Calculations on Ti2AgGa (Fm-3m, no. 225) with PET-MAD-S 1.6 (machine-learned potential) yield a lowest optical-branch frequency at the BZ center (negative for an imaginary mode) of 115.4 1/cm. With PET-OMAD-S+D3(BJ) (machine-learned potential), we obtain for LiYC (F-43m, no. 216) a lowest optical-branch frequency at the BZ center (negative for an imaginary mode) of 408.3 1/cm.